Crystal & System & Method & Remark & Isotropic 75As hyperfine splitting constant of the atom bearing the most spin density, in the 0 charge state [MHz] \\
\hline
an In vacancy near the interface of Al2O3 on cation-terminated In0.5Ga0.5As(001) & 3.3 Å into the In0.5Ga0.5As from interface 2, the lower cation-terminated (001) face of In0.5Ga0.5As against Al2O3, at a site bonded to 4 As & HSE06 hybrid DFT & one site in one model; the defect moves or rebonds away from this site; this method missed its lab check & 90.6 \\